crystal & system & method & remark & net Bader charge on the adsorbate [e] & work function change on adsorption [eV] & highest harmonic wavenumber of the adsorbate [cm-1] \\
\hline
AlI₃ adsorbed on the CH₂CHCH₂-precovered (3.2 nm⁻²), Al/Ni-terminated NiAl(110) surface & supercell area of 0.94 nm² & rev-vdW-DF2 & the layer rearranges into a higher form than its reference, and a lower one may exist & -0.08 & 1.19 & 314 \\